[a calculation of masses (PBEsol's bands fitted to HSE06's, with spin-orbit coupling)] LiGeBr3 [R3c], carriers: both: effective mass m* of electrons along the axis of smallest mass from the HSE06 hybrid functional = 0.82 m_0, effective mass m* of electrons along the axis of largest mass from the HSE06 hybrid functional = 1.24 m_0, electron density-of-states effective mass (HSE06) = 4.31 m_0, assured HSE06 electron DOS effective mass = 1.87 m_0, HSE06 Fermi surface complexity factor for electrons = 8.2, assured electron Fermi-surface complexity factor N_v*K* at the HSE06 level = 1.2
[a calculation of masses (PBEsol's bands fitted to HSE06's, without spin-orbit coupling)] Cl2Zr [#194], carriers: electrons: effective mass m* of electrons along the axis of smallest mass from the HSE06 hybrid functional = 0.63 m_0, effective mass m* of electrons along the axis of largest mass from the HSE06 hybrid functional = 0.76 m_0, electron density-of-states effective mass (HSE06) = 2.17 m_0, assured HSE06 electron DOS effective mass = 2.17 m_0, HSE06 Fermi surface complexity factor for electrons = 5.9, assured electron Fermi-surface complexity factor N_v*K* at the HSE06 level = 5.9
[a calculation of masses (PBEsol's bands fitted to HSE06's, without spin-orbit coupling)] BaO4SnSr [#107], carriers: electrons: effective mass m* of electrons along the axis of smallest mass from the HSE06 hybrid functional = 0.36 m_0, effective mass m* of electrons along the axis of largest mass from the HSE06 hybrid functional = 0.40 m_0, electron density-of-states effective mass (HSE06) = 0.36 m_0, assured HSE06 electron DOS effective mass = 0.36 m_0, HSE06 Fermi surface complexity factor for electrons = 1.0, assured electron Fermi-surface complexity factor N_v*K* at the HSE06 level = 1.0